First-principles data

With WC, we obtain for Bi substituting for S (next to 1 Cd and 3 Mg) in Mg3Cd4S4Se3 (space group P1) (1 in 8) a M_tot per cell of 1 Bohr magnetons and a maximum local spin moment of 0.540 Bohr magnetons.

With HSE03, we obtain for a neutral oxygen self-interstitial in barium iron tin oxide Ba₃FeSn₂O₉ (space group P3̄m1, no. 164) (supercell size: 30 atoms) a M_tot per cell of 8 Bohr magnetons.

With DFT (r2SCAN), we obtain for a neutral astatine-on-cadmium antisite defect in a sheet of CdAt₂ (supercell size: 36 atoms) a M_tot per cell of 3 Bohr magnetons and a maximum local spin moment of 1.126 Bohr magnetons.

Calculations on a neutral chlorine vacancy defect in cubic perovskite RbMgCl₃ (supercell size: 40 atoms) with DFT-LDA (remark: doubtful) yield a M_tot per cell of 0.000 Bohr magnetons and a maximum local spin moment of 0.000 Bohr magnetons.

With r2SCAN+D4, we obtain for an arsenic-on-selenium substitution in magnesium indium selenide MgIn₂Se₄ (space group P4̄2m, no. 111) (1/16 substitution) a M_tot per cell of 1 Bohr magnetons and a maximum local spin moment of 0.493 Bohr magnetons.

With hybrid DFT (HSE06), we obtain for a silicon-on-arsenic substitution in a sheet of GeAsSe (1/12 substitution) (remark: doubtful: the k-mesh, or the interpolation on it, may be too coarse) a M_tot per cell of 1 Bohr magnetons and a maximum local spin moment of 0.247 Bohr magnetons.

Calculations on an arsenic-on-sulfur substitution in Cu₂B₂SSe₃ (space group C2, no. 5) (1/4 substitution) with mBEEF (remark: doubtful: the moment doesn't fit the electron count, so bands are partly filled on this k-mesh) yield a M_tot per cell of 0.890 Bohr magnetons and a maximum local spin moment of 0.159 Bohr magnetons.

Calculations on an indium-on-zinc substitution in Cu₂ZnSiSe₂Te₂ (space group C2, no. 5) (In doping level: 25%) with DFT (r2SCAN) (remark: doubtful) yield a M_tot per cell of 0.333 Bohr magnetons and a maximum local spin moment of 0.069 Bohr magnetons.

With DFT (PBEsol), we obtain for a platinum-on-aluminum substitution in cubic double perovskite Sr₂AlTaO₆ (1/4 substitution) (remark: doubtful) a M_tot per cell of 0.406 Bohr magnetons and a maximum local spin moment of 0.235 Bohr magnetons.

With DFT (PBEsol), we obtain for a carbon-on-nitrogen substitution in rock-salt YN (1/16 substitution) (remark: doubtful: the moment doesn't fit the electron count, so bands are partly filled on this k-mesh) a M_tot per cell of 0.778 Bohr magnetons and a maximum local spin moment of 0.268 Bohr magnetons.

With PBE0, we obtain for Gd substituting for Cd in Cu2CdSiS4 (space group Pmn21) (1 in 4) (remark: doubtful) a M_tot per cell of 7.75 Bohr magnetons and a maximum local spin moment of 7.076 Bohr magnetons.

With mTASK, we obtain for a neutral hafnium vacancy defect in yttrium hafnium oxide Y₂HfO₅ (space group C2/c, no. 15) (supercell size: 32 atoms) (remark: doubtful: the cell, or its vacuum, may be too small for this result) a M_tot per cell of 2 Bohr magnetons and a maximum local spin moment of 0.729 Bohr magnetons.

Calculations on Fe substituting for Ge in α-GeTe (space group R3m) (3.7% Fe) with r2SCAN+rVV10 (remark: doubtful: the moment doesn't fit the electron count, so bands are partly filled on this k-mesh) yield a M_tot per cell of 3.734 Bohr magnetons and a maximum local spin moment of 3.307 Bohr magnetons.

With PBEsol+SOC, we obtain for Zr substituting for Ga in β-GaS (space group P63/mmc) (1 in 16) a M_tot per cell of 1 Bohr magnetons, a maximum local spin moment of 0.444 Bohr magnetons and a magnitude of the largest atomic orbital magnetic moment of 0.029 Bohr magnetons.

Calculations on a neutral manganese-on-magnesium antisite defect (site 2 of 2) in magnesium manganese oxide MgMnO₂ (space group P2₁/m, no. 11) (supercell size: 32 atoms) with DFT (PBEsol) yield a M_tot per cell of 5 Bohr magnetons and a maximum local spin moment of 4.319 Bohr magnetons.

Calculations on Ge substituting for P in K4BeP2 (space group R-3m) (1 in 14) with EV93 yield a M_tot per cell of 1 Bohr magnetons and a maximum local spin moment of 0.236 Bohr magnetons.

Calculations on Cd substituting for Li in LiCl (space group F-43m) (1 in 27) with r2SCAN+rVV10 yield a M_tot per cell of 1 Bohr magnetons and a maximum local spin moment of 0.357 Bohr magnetons.

Calculations on a phosphorus-on-oxygen substitution (4-fold site) in perovskite LaScO₃ (1/24 substitution) with DFT (r2SCAN) yield a M_tot per cell of 1 Bohr magnetons and a maximum local spin moment of 0.449 Bohr magnetons.

With DFT (r2SCAN), we obtain for an oxygen-on-nitrogen substitution in P₄N₃Cl₁₁ (space group R3, no. 146) (1/6 substitution) a M_tot per cell of 1 Bohr magnetons and a maximum local spin moment of 0.215 Bohr magnetons.

Calculations on a phosphorus-on-selenium substitution (next to 1 As and 1 Se) in As₂Se₅ (space group Fdd2, no. 43) (1/20 substitution) with DFT-LDA (remark: doubtful) yield a M_tot per cell of 1 Bohr magnetons and a maximum local spin moment of 0.618 Bohr magnetons.

Calculations on a neutral Br vacancy (2-fold site) in SnBr2 (space group Pnma) (24-atom cell) with r2SCAN+rVV10 yield a M_tot per cell of 0.999 Bohr magnetons and a maximum local spin moment of 0.176 Bohr magnetons.

Calculations on a neutral Sc vacancy (site 1 of 2) in Sc2In3GaN6 (space group Pm) (24-atom cell) with DFT (PBEsol) (remark: doubtful: the moment doesn't fit the electron count, so bands are partly filled on this k-mesh) yield a M_tot per cell of 1.901 Bohr magnetons and a maximum local spin moment of 0.332 Bohr magnetons.

Calculations on a tungsten-on-gallium substitution in rock-salt GaN (space group Fm3̄m, no. 225) (1/16 substitution) with DFT-LDA (remark: doubtful: the moment doesn't fit the electron count, so bands are partly filled on this k-mesh) yield a M_tot per cell of 2.156 Bohr magnetons and a maximum local spin moment of 1.359 Bohr magnetons.

Calculations on a neutral fluorine interstitial defect in cesium potassium gold phosphide Cs₃KAu₂P₂ (space group Pm, no. 6) (supercell size: 32 atoms) with DFT (PBEsol) (remark: doubtful: the moment doesn't fit the electron count, so bands are partly filled on this k-mesh) yield a M_tot per cell of 0.752 Bohr magnetons and a maximum local spin moment of 0.151 Bohr magnetons.